First-principles data

Formula & Symmetry & System & Functional & Result \\
\hline
monoclinic HfSnS₃Se & Cm & - & rev-vdW-DF2 & atomic volume 23.6 A^3/atom \\
tetragonal RhCu₂ & I4/mmm & (001) facet, t_film = 10.9 Å & DFT (PBE) & work function 4.48 eV \\